Calculated properties

At the PBEsol level, In5NAs3Sb (space group Cm) shows a density of states within about 0.4 eV of the Fermi energy of 0.100 states/eV per atom.